ωB97M-V/SMD//B3LYP-D4 with no outer waters gives the uncharged aqueous species [Ru(NO3)2(OH)(H2O)3] (octahedral, doublet, ligand bound by 2 O; ligand, in any protonation state: nitrate) a lowest Wiberg bond order from Ru to the ligand's O of 0.30, a max WBI(Ru–O) to the ligand of 0.42, a Wiberg bond index (WBI) between Ru and the hydroxo ligand of 0.77, a lowest Ru–OH2 Wiberg bond index of 0.32 and a maximum ruthenium–water bond order (Wiberg) of 0.34.